DFT results

Q: What does DFT-r2SCAN give for La4MgRu2 intermetallic (#1)?
A: The orbital-resolved DOS at E_F for La 5d (eV⁻¹ per La atom) is 0.73, the orbital-resolved DOS at E_F for La 4f (eV⁻¹ per La atom) is 0.062 and the orbital-resolved DOS at E_F for Ru 4d (eV⁻¹ per Ru atom) is 0.31.

Task: estimate the r2SCAN+rVV10 result for lanthanum cobalt telluride (La3CoTe) (#62).
Answer: orbital-resolved DOS at E_F for La 5d (eV⁻¹ per La atom) 0.46, orbital-resolved DOS at E_F for La 4f (eV⁻¹ per La atom) 0.048, orbital-resolved DOS at E_F for Co 3d (eV⁻¹ per Co atom) 0.15, orbital-resolved DOS at E_F for Te 5s (eV⁻¹ per Te atom) 0.007 and orbital-resolved DOS at E_F for Te 5p (eV⁻¹ per Te atom) 0.060